FeTe2 [Pa-3] by r²SCAN → magnetization M 0.00 Bohr magnetons per atom
K2NiF4-type La2NiO4 by r²SCAN+U → magnetization M 0.00 Bohr magnetons per atom
TaVO4 [C2/m] by r²SCAN+U → magnetization M 0.00 Bohr magnetons per atom
Y3IrO7 [P21/m] by r²SCAN → magnetization M 0.00 Bohr magnetons per atom